Task: estimate the GGA-PBEsol result for CoBe3 (Pm-3m).
Answer: volume per atom 8.2 Å³/atom

Q: What does HSE give for Sn₄Tl₂Cs₃ (Immm)?
A: The computed band-gap energy is 1.18 eV.

Task: estimate the r²SCAN result for AuLaGe (P6₃mc).
Answer: net magnetic moment μ 0.00 Bohr magnetons per atom

Task: estimate the r²SCAN result for Zn₂PdSr₃Sb₄ (Cm) (no spin).
Answer: density 5.90 g/cm^3, cohesive energy Ec 3.11 eV atom⁻¹ and DOS at EF 0.148 per eV per atom

Q: What does r²SCAN give for CsMn2TeF3 (I-4m2)?
A: The volume per atom is 20.6 Å³/atom.

Q: What does r2SCAN+rVV10 give for the (010) facet of CdCs₂Se₃ (Cc)?
A: The surface formation energy is 0.19 J/m^2.

Task: estimate the r²SCAN result for CuSi₂ (P-3m1).
Answer: volume per atom 17.0 Å³/atom

Task: estimate the r2SCAN with spin-orbit coupling result for W2O5I2 (C2/c).
Answer: proportion of Rashba-type spin texture at the CB edge calculated with r²SCAN 0.00 % and ΔE_valley (VBM, r2SCAN) 0.000 meV

Task: estimate the r2SCAN+rVV10 result for Fe₂SiO₃Se (Ima2).
Answer: heat of formation -1.56 eV atom⁻¹

Task: estimate the r²SCAN result for Pd₈Mn (P-1).
Answer: net magnetic moment μ 0.76 Bohr magnetons per atom

Q: What does HSE give for rock salt chromium(II) selenide (Fm-3m)?
A: The computed band-gap energy is 0.00 eV.

Task: estimate the r2SCAN+rVV10 result for RhCrS₃ (P2₁/m).
Answer: volume per atom 17.0 Å³/atom

Q: What does r2SCAN+U give for Ni3Si4O10(O2)2 (P-1)?
A: The computed min. direct gap is 1.08 eV.

Q: What does r²SCAN give for ZnSr₅P₄ (P1) (no spin)?
A: The volume per atom is 30.8 Å³/atom.

Task: estimate the r²SCAN result for Mo₂VN₄ (P2₁2₁2).
Answer: density 6.81 g/cm^3 and cohesive energy Ec 5.78 eV atom⁻¹

Task: estimate the HSE result for MoPt₂O₇ (P-1).
Answer: computed band-gap energy 1.58 eV

Task: estimate the r2SCAN+DMFT at 600 K with a fixed double counting result for HfCrTe (P4/nmm) (double counting: fixed, bands: r2scan, kelvin: 600).
Answer: magnetic-ion share of the DMFT DOS at the gap edge where that share is smaller (0 if gapless or if a wide band sets the gap) 0.00 % and average long-lived magnetic moment of the Cr atoms from DMFT 2.38 Bohr magnetons

Task: estimate the GGA-PBEsol result for Nb₁₁B₂N₅ (Pmn2₁).
Answer: heat of formation -0.99 eV atom⁻¹

Q: What does r²SCAN give for tetragonal TlInTe2 (I4/mcm)?
A: The electronic contribution to the dielectric constant from r2SCAN is 11.21.

Task: estimate the r²SCAN result for Pa2CrSi2 (Amm2).
Answer: net magnetic moment μ 0.00 Bohr magnetons per atom

Q: What does r²SCAN give for Mo₂SiO₆ (Pnma)?
A: The net magnetic moment μ is 0.00 Bohr magnetons per atom.

Q: What does r²SCAN give for CoLu (P6₃/mmc)?
A: The net magnetic moment μ is 0.00 Bohr magnetons per atom.

Q: What does r2SCAN+rVV10 give for AsTeO₄Br (Pmn2₁)?
A: The computed band-gap energy is 2.74 eV.

Q: What does r²SCAN give for BeIrFe₂ (P4₂/mmc)?
A: The incompressibility is 212 GPa.